DFT results

We ran r²SCAN on tetragonal Hf₄AgZn (P4/mmm) and found that its avg. Im ε_inter for λ from 800 to 2500 nm is 30.